{"formula": "alpha-Al₂O₃", "sg": "#167", "case": "Te at the O position (TeO), charge state 0", "xc": "r2SCAN", "Al Bader charge averaged over 2 atoms located 4.5 Å from the center of the defect [e]": 2.50}
{"formula": "a-HfO₂ between two Ti₃AlC(001) contacts", "case": "Al atom (bonded to 8 Ti at 2.75 to 3.11 Å and 2 Hf at 3.01 to 3.22 Å; in the electrode's outer plane) in a stack", "xc": "r2SCAN", "remark": "one small model of the interface; the stack's own moments are left out", "aluminum net charge from Bader partitioning of the ground-state density [e]": -1.27}
{"formula": "one Al atom on a free-standing octahedral (1T) SnS₂ monolayer missing one S atom from its upper face", "case": "adsorbed state for incidence from below", "xc": "r2SCAN+rVV10", "Al Bader charge [e]": 2.35, "distance of closest approach between Al and S atoms [Å]": 2.25}
{"formula": "single interstitial Al atom in a-MoN", "case": "relaxed from the largest voids, site-averaged", "xc": "r2SCAN", "remark": "a learned potential made the glass", "atoms-in-molecules (AIM) charge on Al in its relaxed site [e]": 2.40, "Bader atomic volume of Al in the relaxed resting position [Å3]": 4.2, "Al magnetic moment at the energy minimum [Bohr magnetons]": 0.0, "minimum interatomic distance to Al at its resting site [Å]": 1.84}
{"formula": "pristine NiAl(110)", "case": "surface Al atom (bonded to 6 Ni and 2 Al, and to F of the adsorbate; 0.1 Å above the adsorbate-free surface's top heavy atom) beside reacted CF2 (split into CF (on Al and Ni) and F (on Al)), 1.08 nm⁻² coverage", "xc": "r2SCAN on r2SCAN+rVV10 geometries", "remark": "other products may be lower", "atoms-in-molecules (AIM) charge on Al in the ground state [e]": 1.75, "Bader charge of Al with the core hole (hole charge included) [e]": 0.39}
{"formula": "substitutional Al on the Ti site in amorphous TiN", "case": "mean value over the sites sampled", "xc": "r2SCAN", "remark": "a learned potential made the glass", "Al Bader charge [e]": 2.49, "atoms-in-molecules (AIM) volume of Al [Å3]": 3.9, "magnetic moment on Al [Bohr magnetons]": 0.0, "nearest-neighbor distance of Al [Å]": 1.90}
{"formula": "pristine RuAl(110)", "case": "surface Al atom (bonded to 6 Ru and 3 Al, and to C and W of the adsorbate; 0.1 Å below the adsorbate-free surface's top heavy atom) beside intact adsorbed W(CO)6, 1.00 nm⁻² coverage", "xc": "r2SCAN on r2SCAN+rVV10 geometries", "remark": "at best metastable, as a reacted form is lower", "atoms-in-molecules (AIM) charge on Al in the ground state [e]": 1.95, "Bader charge of Al with the core hole (hole charge included) [e]": 0.53}
{"formula": "aluminum nitride AlN", "case": "native N interstitial (Nᵢ), charge -1, atom: Al with 4 N at 1.75 to 1.90 Å, 1.7 Å from the defect", "xc": "r2SCAN", "QTAIM atomic charge of Al in the ground state [e]": 2.38, "change in Al Bader charge relative to the perfect crystal [e]": -0.02}
{"formula": "amorphous Al2O3 between Mo(110) electrodes with 6.2 more O per nm²", "case": "Al atom (bonded to 6 O at 1.88 to 2.02 Å; 3.0 Å into the amorphous Al2O3 from the electrode's outer plane) in a stack", "xc": "r2SCAN", "remark": "one small model of the interface; the stack has a lower, rebuilt form", "aluminum net charge from Bader partitioning of the ground-state density [e]": 2.60, "number of extra electrons on the core-ionised atom in bands within approximately 1 eV of the Fermi level": 0.01}
{"formula": "O-precovered Ru(0001) (0.25 ML, hcp sites, 2×2)", "case": "Al atom (bonded to 2 C and Cl, and to O of the surface) of intact adsorbed AlMe2Cl, 0.99 nm⁻² coverage", "xc": "r2SCAN on r2SCAN+rVV10 geometries", "atoms-in-molecules (AIM) charge on Al in the ground state [e]": 2.32, "Bader charge of Al with the core hole (hole charge included) [e]": 2.44, "change in adsorbate Bader electron population from the ground state to the core-hole state (overestimates electron transfer)": 0.38}
{"formula": "InGaZnO4", "sg": "P2/m", "case": "Al on Zn's site next to Mg on Zn's site, Ga and Zn ordered in rows, charge +1, atom: Al with 5 O at 1.79 to 2.23 Å, part of the defect", "xc": "r2SCAN", "QTAIM atomic charge of Al in the ground state [e]": 2.50}
{"formula": "Al dissolved interstitially in a-SiCN:H with 21% H", "case": "net charge +3, mean of per-cell minimum-energy sites", "xc": "r2SCAN", "remark": "the glass is a bond-switching model; the guest binds to a flaw of the glass in some cells", "Al Bader charge [e]": 2.44, "net spin magnetization [Bohr magnetons]": 0}
{"formula": "Al₃Sc intermetallic", "sg": "#221", "case": "L12 structure", "xc": "r2SCAN", "Bader charge of Al (on the site beside 8 Al and 4 Sc) [e]": -0.41, "Bader charge of Sc (on the site beside 12 Al) [e]": 1.24}
{"formula": "zinc-blende AlAs", "sg": "F-43m", "case": "As on Al's site, charge 0, atom: Al with 4 As at 2.45 to 2.46 Å, 4.1 Å from the defect", "xc": "r2SCAN", "QTAIM atomic charge of Al in the ground state [e]": 2.00, "change in Al Bader charge relative to the perfect crystal [e]": 0.01}
{"formula": "gaseous triisobutylaluminium (Al(iBu)3)", "case": "Al atom (bonded to 3 C), gas phase, single molecule", "xc": "r2SCAN on r2SCAN+rVV10 geometries", "atoms-in-molecules (AIM) charge on Al in the ground state [e]": 2.22, "Bader charge of Al with the core hole (hole charge included) [e]": 2.20}
{"formula": "bare (100)-oriented silicon surface with asymmetric dimers in a primitive (2×2) pattern", "case": "Al atom (in CH3AlCl; bonded to C and Cl, and to 2 Si of the surface) of reacted AlMe2Cl (split into CH3AlCl (on Si) and CH3 (on Si)), 0.85 nm⁻² coverage", "xc": "r2SCAN on r2SCAN+rVV10 geometries", "remark": "other products may be lower", "atoms-in-molecules (AIM) charge on Al in the ground state [e]": 2.12, "Bader charge of Al with the core hole (hole charge included) [e]": 1.43, "change in adsorbate Bader electron population from the ground state to the core-hole state (overestimates electron transfer)": 1.26}